Simulation summary

ScHfFe₂ (Fm3̄m) by r2SCAN + SOC -> magnetocrystalline anisotropy K 6.08 MJ/m³, magnetic anisotropy energy (MAE) 1.2 meV per magnetic atom